Simulation summary

Fe3Co2Ni7 (Pmmm) / r²SCAN / density of electronic states g(E) within roughly 0.4 eV on either side of the Fermi level: 0.539 states/eV per atom / spin polarisation near the Fermi level: -50.54 % / max. atomic spin moment ms: 3.041 μB